First-principles data

[TASK] carbon interstitial near the interface of nitrided SiO₂ on polar 4H-SiC surfaces, 0.6 Å into the amorphous SiO2 from interface 2, the C face, (000-1), of 4H-SiC against nitrided SiO2, bonded to 1 C + 1 O at charge +2, bonded to 1 C + 1 O + 1 Si at charge -2 (remark: one site in one model; a metastable level in HSE06; includes a wider rearrangement of the stack; the same calculation in HSE06 missed its lab check): thermodynamic transition level ε(+2/+1) relative to the 4H-SiC valence band maximum = 0.28 eV